{"formula": "theta-Al2O3", "case": "N dopant on an O site (NO), charge 0, spin 1/2, on the O site with 3 Al at a mean 1.79 Å, about Cs symmetry, nucleus: O with 3 Al at 1.76 to 1.88 Å, 2.61 Å from the atom with the most spin", "xc": "PBEsol on HSE06 geometries", "¹⁷O isotropic hyperfine coupling constant [MHz]": -18.8, "anisotropic part b of the ¹⁷O hyperfine interaction (A∥ = a_iso + 2b) [MHz]": -12.9, "quadrupolar coupling constant χ of oxygen-17 [MHz]": 2.49, "spin density integrated over the atom's Voronoi cell [electrons]": 0.079}
{"formula": "α-quartz SiO2", "sg": "P3221", "case": "vacancy of O next to a vacancy of Si, charge +1, spin 1/2, about C1 symmetry, nucleus: O with 1 O at 1.32 Å and 1 Si at 1.90 Å, part of the defect and with the most spin", "xc": "PBEsol on HSE06 geometries", "remark": "this charge is never the stable one", "¹⁷O isotropic hyperfine coupling constant [MHz]": -26.2, "anisotropic part b of the ¹⁷O hyperfine interaction (A∥ = a_iso + 2b) [MHz]": -77.6, "quadrupolar coupling constant χ of oxygen-17 [MHz]": -13.6, "spin density integrated over the atom's Voronoi cell [electrons]": 0.446}
{"formula": "monoclinic HfO2", "sg": "P2_1/c, monoclinic", "case": "W dopant on a Hf site (WHf), charge +1, spin 1/2, about C1 symmetry, nucleus: O with 1 W at 2.08 Å and 3 Hf at 2.19 to 2.31 Å, 2.08 Å from the atom with the most spin, mean of 2 alike", "xc": "PBEsol on HSE06 geometries", "¹⁷O isotropic hyperfine coupling constant [MHz]": 1.26, "anisotropic part b of the ¹⁷O hyperfine interaction (A∥ = a_iso + 2b) [MHz]": -5.57, "quadrupolar coupling constant χ of oxygen-17 [MHz]": -2.44, "spin density integrated over the atom's Voronoi cell [electrons]": 0.043}
{"formula": "zincite (ZnO)", "case": "N–Cu defect pair (NO–CuZn), charge 0, spin 1, about C1 symmetry, nucleus: O with 3 Zn at 1.96 to 1.97 Å and 1 Cu at 2.02 Å, 2.02 Å from the atom with the most spin, mean of 2 alike", "xc": "PBEsol on HSE06 geometries", "¹⁷O isotropic hyperfine coupling constant [MHz]": -7.67, "anisotropic part b of the ¹⁷O hyperfine interaction (A∥ = a_iso + 2b) [MHz]": -5.40, "quadrupolar coupling constant χ of oxygen-17 [MHz]": -0.59, "spin density integrated over the atom's Voronoi cell [electrons]": 0.076}
{"formula": "anatase TiO2", "sg": "I41/amd", "case": "vacancy of Ti, charge 0, spin 1, about C1 symmetry, nucleus: O with 2 Ti at 1.80 to 1.82 Å, 3.25 Å from the atom with the most spin", "xc": "PBEsol on HSE06 geometries", "remark": "the state is in doubt", "¹⁷O isotropic hyperfine coupling constant [MHz]": -4.95, "anisotropic part b of the ¹⁷O hyperfine interaction (A∥ = a_iso + 2b) [MHz]": -1.86, "quadrupolar coupling constant χ of oxygen-17 [MHz]": -0.97, "spin density integrated over the atom's Voronoi cell [electrons]": 0.022}